Cu2Al2Te3S (C2), on the lattice of Cu2Ga2Te3S; GGA-PBEsol; average nearest-neighbour interatomic distance 2.389 Å; average nearest-neighbor distance at the 4-coordinate Al site 2.547 Å